DFT results

When the gas-phase protolysis TiCl4 + HBr → TiBrCl3 + HCl is calculated with ωB97X-D3(BJ), the Ti–Cl bond distance (reacting bond, first reactant) is 2.16 angstrom, the Mayer bond order (MBO) of the reactive Ti–Cl bond in the first reactant is 1.20, the q_Hirshfeld(Ti) in the first reactant is 0.42 e, the H–Br bond length (reacting bond, second reactant) is 1.42 angstrom and the MBO of the reacting H–Br bond in reactant 2 is 0.99.